Calculated properties

| compound | case | method | remark | result |
|---|---|---|---|---|
| initially unpassivated NiAl(110) with nitrogen adsorbed to an areal density of 13.0 atoms/nm² | reaction N(g) → N(surface), 0.92 nm² cell | rev-vdW-DF2//r²SCAN+rVV10 | r2SCAN+rVV10 missed its lab check; a rebuilt layer, which a real surface needn't reach | average ΔE of reaction over the coverage range from zero to the present coverage -5.74 eV |
| the reaction H2* → 2 H* on Cu(111) | - | harmonic transition-state theory on r²SCAN+rVV10//rev-vdW-DF2 | the same calculation in rev-vdW-DF2 missed its lab check on barriers | log10(k<sub>f</sub>/s⁻¹) at 200 °C 7.1; log10(k<sub>f</sub>/s⁻¹) at 300 °C 7.5; log10(k<sub>f</sub>/s⁻¹) at 400 °C 7.7; log10 k<sub>b</sub> (s⁻¹ per site, unit coverages) at 300 °C 5.4; log₁₀ of the surface reaction probability per collision from the gas phase at 300 °C -3.6 |
| In-Ga-Zn oxide (amorphous, 3:1:2 metal atomic ratio) | In atom (bonded to 5 O; 3.72 Å from the defect) at an O vacancy holding one H (charge +1; as H on metal; the missing O was bonded to 3 In and 1 Zn; nearest metals Zn at 1.7 Å, In at 2.2 Å, In at 2.5 Å, In at 2.6 Å and In at 3.4 Å) | HSE06 on r²SCAN geometries | such values missed their lab check, which had only other elements; a learned potential made the glass; includes a lasting rearrangement of the glass | nuclear quadrupole interaction constant C_Q(¹¹⁵In) -175 MHz |
| vacuum-separated Hf<sub>0.5</sub>Zr<sub>0.5</sub>O<sub>2</sub> (010) slab containing 6 cation layers and constructed from the monoclinic structure (space group P21/c) | Hf and Zr in alternate planes, with 1 H2O taken up on each face per 27 Å² cell | one-shot HSE06 on r²SCAN+rVV10 orbitals and geometries | this method missed its lab check; sensitive to the arrangement of H; the k-mesh can miss a band edge | bulk-referenced ionization potential on the side with the higher vacuum level 7.82 eV; depth of the bulk valence band maximum below the lower of the two surface vacuum levels 7.60 eV |